Simulation summary

| Formula | Space group | System | Theory | Remark | Formation energy E_f [eV] |
|---|---|---|---|---|---|
| Hf2TaSe3Te3 | P3m1, no. 156 | neutral point defect V_Te (site 1 of 3), 36-atom simulation cell, with respect to the elemental phases | DFT-LDA | doubtful: it includes the strain energy of another functional's geometry | 3.17 |
| Zn6S5Se | C2, no. 5 | neutral point defect V_S (site 2 of 3), 36-atom simulation cell, with respect to the elemental phases | r²SCAN+D4 | - | 4.20 |
| Co4Ni3 | P63/m, no. 176 | neutral point defect Ni_Co (next to 7 Co and 5 Ni), 28-atom supercell, Ni-rich conditions | r²SCAN | - | 0.04 |
| CdGa2O4 | P-42m, no. 111 | neutral point defect V_O, 28-atom simulation cell, with respect to the elemental phases | r²SCAN | - | 4.13 |
| SnSSe | - | neutral Sn vacancy (next to 4 S and 2 Se) in a sheet, 24-atom cell, from the pure elements | r²SCAN | - | 4.46 |
| TaW7 | R-3m, no. 166 | neutral point defect B_i, 32-atom supercell, W-rich conditions | r²SCAN | - | 2.10 |
| Ca2Pd3Au | R-3m | neutral Au-on-Pd antisite, 24-atom cell, from the pure elements | r²SCAN | - | -0.06 |
| HfPdNiAl | P-3m1, no. 164 | neutral point defect Al_i, 32-atom simulation cell, with respect to the elemental phases | r²SCAN | doubtful: a label or description may not fit the structure that was computed | 0.20 |